Calculated properties

Within kinetic Monte Carlo on the mean of r²SCAN and BEEF-vdW, O adsorbed on monolayer Pt on Ru(0001) after exposure to 1000 L of O₂ at 250 K is found to have an atomic oxygen coverage Θ of 0.00 ML. Within r²SCAN (VASP, relaxed), substitutional S on Si site 1 of plane 2, with 4 Si nearest neighbors, in sample 17 of an amorphous Ti₀.₅₀Si₀.₅₀ contact to Si is found to have a segregation energy relative to the bulk of -1.68 eV, an electron SBH shift of -0.322 eV and a dopant-induced volume change of 2.68 Å³. Within OrbMol (a learned potential, on PBE0 structures), the insertion of SiFCl into the H₃Ge–SH bond is found to have an E(separated reactants) − E(complex) of 34.44 kJ/mol, an activation barrier for insertion of 47.21 kJ/mol and an overall reaction energy of -154.45 kJ/mol. Within a tunnelling model on r²SCAN (VASP, relaxed), the Sn-doped a-Ti₀.₅₀(Si,Ge)0.50/Si₀.₅Ge₀.₅ contact (wide sample 1, dopant on Si site 1 in plane 2, coordination: 3 Ge + 1 Si) is found to have a base-10 logarithm of the contact resistivity in Ω·cm² of -8.85.